DFT results

| crystal | space group | case | functional | result |
|---|---|---|---|---|
| YRhAl4Ge2 | R-3m | Co substituting for Rh, 1 in 4 | OFR2 | density of states within about 0.4 eV of the Fermi level 0.275 states/eV per atom |
| GaCr3C2 | P6_3/mmc, no. 194 | neutral vacancy on the chromium sublattice (V_Cr) (6-fold site), 48-atom cell | r2SCAN+rVV10 | density of states within about 0.4 eV of the Fermi level 0.463 states/eV per atom; spin polarisation near the Fermi level 50.94 %; net spin moment of the cell 37.95 μB; largest spin moment on one atom 1.907 μB |